Calculated properties

Calculations on a neutral Sn-on-Ge antisite in SnGeTe3 (P-31m) (30-atom cell) with rVV10 yield a mean density of states in a window of roughly ±0.4 eV centred on E<sub>F</sub> of 0.420 states/eV per atom.
With optB86b-vdW, we obtain for a neutral Au vacancy in Mg<sub>4</sub>Rh<sub>2</sub>AuCu (R-3m, #166) (32-site supercell) a mean density of states in a window of roughly ±0.4 eV centred on E<sub>F</sub> of 0.377 states/eV per atom.
Calculations on Zr<sub>4</sub>Ir<sub>4</sub>SiGe<sub>3</sub> (Pm, #6) with r2SCAN meta-GGA yield a mean density of states in a window of roughly ±0.4 eV centred on E<sub>F</sub> of 0.515 states/eV per atom, a VRH shear modulus G of 102.2 GPa, a modulus of elasticity (Hill average) of 262.0 GPa, an energy of mixing ΔE<sub>mix</sub> (reference states: ZrIrGe and ZrIrSi, both in space group Pnma) of -2.932 meV atom⁻¹, a Poisson's ratio from the Hill-averaged bulk and shear moduli of 0.282 and a longitudinal wave velocity of the polycrystalline aggregate of 5.409 km/s.
Calculations on Hf substituting for Nb in NbAu2 (I4/mmm) (1 in 9) with r2SCAN+D3(BJ)-ATM yield a mean density of states in a window of roughly ±0.4 eV centred on E<sub>F</sub> of 0.613 states/eV per atom.